Computed values

1. monoclinic BAl$_{4}$PSb$_{2}$As$_{2}$ (Pm): HSE12s calculated band gap 0.41 eV
2. rhombohedral RbYTl$_{2}$I$_{6}$ (R3): DFT-HSE06 calculated band gap 4.00 eV
3. orthorhombic NbRhAs (Pnma): BEEF-vdW calculated band gap 0.00 eV
4. tetragonal NiZrGeAs (P4/nmm), (100)-oriented surface, 5.6 Å thick film: DFT-HSE06 calculated band gap 0.00 eV
5. Ti$_{2}$Nb$_{3}$Ru$_{5}$, (100) slab, film thickness ~13 Å, {211}-oriented with respect to the parent cubic axes, Al in place of the outermost Ru: DFT-PBEsol calculated band gap 0.00 eV
6. SnBiSe (P3m1): DFT (LDA) (remark: doubtful: the gap is so narrow that the bands may be crossed or inverted) calculated band gap 0.04 eV
7. orthorhombic Hf$_{3}$CoGe$_{2}$ (Pnma), (001)-oriented surface, 15.4 Å thick film: HISS calculated band gap 0.00 eV
8. tetragonal Co$_{2}$AgCu (I4/mmm), (100)-oriented surface, 3.6 Å thick film: vdW-DF calculated band gap 0.00 eV